DFT results

Ta in P4₂/mnm, Ru diffusing interstitially
functional: PBEsol on r2SCAN geometries
remark: the same calculation in r2SCAN missed its lab check
highest saddle-point energy relative to the substitutional solute: 4.36 eV